Computed values

Q: What does spin-polarised G0W0@HSE06 (with r2SCAN+U's spin-orbit coupling added) give for NaNiCoVO6 in C2 (start: HSE06)?
A: The fundamental gap from one-shot GW on top of HSE06 including spin–orbit effects is 2.56 eV, the energy separation between spin-up and spin-down conduction band minima from one-shot GW on HSE06 with spin-orbit interaction is 1.93 eV and the energy of the lowest unoccupied d state above the CBM (G0W0 on HSE06, with SOC) is 0.00 eV.

Task: estimate the DFT (r2SCAN) result for the (001) surface plane of Sm5Fe2Ga in I4/mcm, no. 140.
Answer: surface formation energy 0.92 J/m^2

Task: estimate the DFT (r2SCAN) result for CrTiSe2 in P-3m1, no. 164.
Answer: crystal density 5.72 g cm⁻³, signed distance to the hull of all other phases (positive above) 80 meV/atom, cohesive energy 4.27 eV/atom and total density of states (TDOS) at E_F 0.39 per eV per atom

Task: estimate the DFT (r2SCAN) result for BaNiC in P-3m1.
Answer: mean atomic volume 20.1 Å³ per atom

Q: What does r2SCAN+rVV10 give for Sb4Se3S3 in P21/m?
A: The compression modulus is 27 GPa.

Q: What does r2SCAN+rVV10 give for Au2SiTe3 in P1, no. 1 (without spin polarization)?
A: The crystal density is 7.71 g cm⁻³ and the cohesive energy is 3.32 eV/atom.

Task: estimate the DFT (r2SCAN) result for the (012) surface of Hf2Si in Fddd.
Answer: surface formation energy 2.29 J/m^2

Q: What does DFT (r2SCAN) give for the (001) surface of FePd2Te2 in P21/m?
A: The surface formation energy is 0.20 J/m^2.